DFT results

Compound; Space group; Theory; one-third of the trace of the high-frequency dielectric tensor; n∞ (orientational average)
K2CdBrCl3; Cm; GGA-PBEsol; 3.020; 1.738